DFT results

compound  space group  system  functional  substitution energy [eV]
Bi2STeCl2  P3m1  Br substituting for Cl (site 1 of 2), 1 in 8  r2SCAN+D3(BJ)  0.23